Computed values

* ScAg4 in I4/m, (110) surface, 9.2 Å film: AM05 (remark: doubtful: it includes the strain energy of another functional's geometry) E_surf 1.48 J m⁻²
* tetragonal Au4Nb in I4/m, #87, (101) slab, 10.5-Å-thick slab: MS-PBEl (remark: doubtful: it includes the strain energy of another functional's geometry) E_surf 1.36 J m⁻²